Simulation summary

## ordered Zn₀.₂₅Cd₀.₇₅O (space group P4̄3m, no. 215)
PBE results
excess enthalpy over a mechanical mixture of F4̄3m ZnO and F4̄3m CdO: 12.98 meV/atom

## ZnCdO2 (space group P-4m2)
SevenNet-0 (machine-learned potential) results
remark: doubtful: the cell and its end members may not have kept one structure
excess enthalpy over a mechanical mixture of F4̄3m ZnO and F4̄3m CdO: 18.98 meV/atom